Computed values

According to r2SCAN meta-GGA, a neutral Nb vacancy in Ta3Nb2N5 (space group P-6m2) (40-atom cell) has a density of states within about 0.4 eV of the Fermi energy of 0.192 states/eV per atom. According to AM05, Sn substituting for Ga (site 3 of 3) in Ca₂Zn₃Ga₄Si (space group C222, orthorhombic) (1 in 12) has a density of states within about 0.4 eV of the Fermi energy of 0.271 states/eV per atom. According to r2SCAN meta-GGA, Y substituting for Sc in Sc₂Ir₆B (space group Fm3̄m, cubic) (1 in 8) (remark: doubtful) has a density of states within about 0.4 eV of the Fermi energy of 0.420 states/eV per atom. At the HSE03 level, CaF2-type CoSi₂ shows a density of states within about 0.4 eV of the Fermi energy of 0.285 states/eV per atom. At the DFT (PBEsol) level, substitutional Sb (site 1 of 2) in 4H-Ag (space group P6₃/mmc, hexagonal) (1 in 36) shows a density of states within about 0.4 eV of the Fermi energy of 0.283 states/eV per atom. At the r²SCAN+SOC level, Ti substituting for Sc (8-fold site) in Sc4PtZn2Ga (space group R-3m) (1 in 16) shows a density of states within about 0.4 eV of the Fermi energy of 0.516 states/eV per atom. At the DFT (PBEsol) level, a neutral vacant Au site in Au₂Ag₅Al (space group Pbam, orthorhombic) (32-atom cell) shows a density of states within about 0.4 eV of the Fermi energy of 0.281 states/eV per atom. According to BEEF-vdW, a neutral Fe-on-Pd antisite in VFePtPd (space group I-4m2) (32-atom cell) (remark: doubtful) has a density of states within about 0.4 eV of the Fermi energy of 0.929 states/eV per atom, a spin polarization near the Fermi level of -60.85 %, a total magnetic moment per cell of 13.06 Bohr magnetons and a maximum local spin moment of 2.701 Bohr magnetons. At the MS-B86bl level, epsilon-Fe₅Al₈ shows a density of states within about 0.4 eV of the Fermi energy of 0.373 states/eV per atom, a spin polarization near the Fermi level of -39.25 % and a maximum local spin moment of 1.996 Bohr magnetons. According to DFT-LDA, Ta₃AlB₈ (space group P6/mmm, hexagonal) (remark: doubtful: the average over energy may be far from the value at the Fermi level itself, and can even change the other way) has a density of states within about 0.4 eV of the Fermi energy of 0.238 states/eV per atom. According to HSE06 hybrid DFT, Au substituting for Ni in RuPt2NiAl4 (space group I4/mmm) (1 in 4) has a density of states within about 0.4 eV of the Fermi energy of 0.245 states/eV per atom. At the DFT (PBEsol) level, O substituting for B in TbRu₃B₂ (space group P6/mmm, hexagonal) (8.33% O) shows a density of states within about 0.4 eV of the Fermi energy of 1.318 states/eV per atom, a spin polarization near the Fermi level of -52.64 %, a total magnetic moment per cell of 36.48 Bohr magnetons and a maximum local spin moment of 5.958 Bohr magnetons. According to r²SCAN+rVV10, Hf5ZrCo2 (space group Cm) has a density of states within about 0.4 eV of the Fermi energy of 1.111 states/eV per atom and a mixing enthalpy with respect to Cmcm Zr₃Co and Cmcm Hf₃Co of 2.764 meV/atom. At the HSE06 hybrid DFT level, Cu substituting for Au in B11 TiAu (1 in 16) shows a density of states within about 0.4 eV of the Fermi energy of 0.386 states/eV per atom. According to DFT (PBEsol), a neutral vacant F site in PdF2-type CoF₂ (24-atom cell) (remark: not the ground state) has a density of states within about 0.4 eV of the Fermi energy of 1.081 states/eV per atom, a spin polarization near the Fermi level of -99.84 %, a total magnetic moment per cell of 23 Bohr magnetons and a maximum local spin moment of 2.590 Bohr magnetons. According to vdW-DF3-opt1, Ta substituting for Ti in epsilon-Ti₂N (1 in 16) has a density of states within about 0.4 eV of the Fermi energy of 0.504 states/eV per atom. According to r2SCAN meta-GGA, In₆Ga₂N₅As₃ (space group P3m1, trigonal) has a density of states within about 0.4 eV of the Fermi energy of 0.096 states/eV per atom. At the HSE06 hybrid DFT level, V₇Ge (space group I4/mmm, tetragonal) shows a density of states within about 0.4 eV of the Fermi energy of 0.828 states/eV per atom. At the WC level, Lu substituting for Sc in ScNi₂Cu₄ (space group I4/mmm, tetragonal) (1 in 4) shows a density of states within about 0.4 eV of the Fermi energy of 0.665 states/eV per atom. At the DFT (PBEsol) level, a neutral Zr vacancy (site 2 of 3) in Zr6NbMoC8 (space group C2/m) (48-atom cell) shows a density of states within about 0.4 eV of the Fermi energy of 0.333 states/eV per atom. At the optB88-vdW level, a neutral vacant Al site in Ca₄Cu₃Al (space group Pmm2, orthorhombic) (32-atom cell) shows a density of states within about 0.4 eV of the Fermi energy of 0.666 states/eV per atom. At the HSE06 hybrid DFT level, Cu substituting for Pd in CaPdAl₆ (space group P4/mmm, tetragonal) (1 in 4) shows a density of states within about 0.4 eV of the Fermi energy of 0.237 states/eV per atom. According to MVS, Mn substituting for Pd in PdSe2 (space group Pa-3) (1 in 8) has a density of states within about 0.4 eV of the Fermi energy of 0.597 states/eV per atom. According to SG4, a neutral vacant Zr site in ZrAuGe₂ (space group P4/mmm, tetragonal) (32-atom cell) has a density of states within about 0.4 eV of the Fermi energy of 0.491 states/eV per atom. At the HSE12s level, Ti₃ZrO (space group Pm3̄m, cubic) shows a density of states within about 0.4 eV of the Fermi energy of 0.563 states/eV per atom. At the DFT (PBEsol) level, Sr substituting for Eu (10-fold site) in Eu₃Pt₂ (space group R3̄, rhombohedral) (1 in 18) shows a density of states within about 0.4 eV of the Fermi energy of 4.235 states/eV per atom, a spin polarization near the Fermi level of 91.02 %, a total magnetic moment per cell of 118.4 Bohr magnetons and a maximum local spin moment of 6.690 Bohr magnetons. At the r2SCAN meta-GGA level, a neutral vacant Au site (next to 6 Au, 2 La and 4 Zn) in LaAu₇Zn₅ (space group C2, monoclinic) (26-atom cell) shows a density of states within about 0.4 eV of the Fermi energy of 0.348 states/eV per atom. According to vdW-DF2, Co₅CuAl₆ (space group Cmmm, orthorhombic) has a density of states within about 0.4 eV of the Fermi energy of 0.521 states/eV per atom, a spin polarization near the Fermi level of 10.73 % and a maximum local spin moment of 0.324 Bohr magnetons. At the DFT (PBEsol) level, a neutral In vacancy in YSc2InN (space group P4/mmm) (30-atom cell) shows a density of states within about 0.4 eV of the Fermi energy of 0.660 states/eV per atom. At the HSE06 hybrid DFT level, a neutral Si vacancy (next to 4 Mo, 2 Si and 4 Ta) in Ta2WMo2Si3 (space group C2/c) (32-atom cell) shows a density of states within about 0.4 eV of the Fermi energy of 0.415 states/eV per atom. At the HSE12s level, AuCu2Sn3 (space group P-3m1) shows a density of states within about 0.4 eV of the Fermi energy of 0.273 states/eV per atom. According to mBEEF, YGa3As2N2 (space group Pmm2) has a density of states within about 0.4 eV of the Fermi energy of 0.108 states/eV per atom.